Crystal	System	Functional	Largest Cl-Zr-Ge angle [degrees]
gaseous Zr(GeH3)Cl3⁻	doublet, anion of: trichloro(germyl)zirconium	ωB97X-D3(BJ)	118